First-principles data

Sn4S3Se4Te [R3m] by r2SCAN meta-GGA → lattice parameter along the a axis 7.767 Å, cell parameter along the c axis 18.52 Å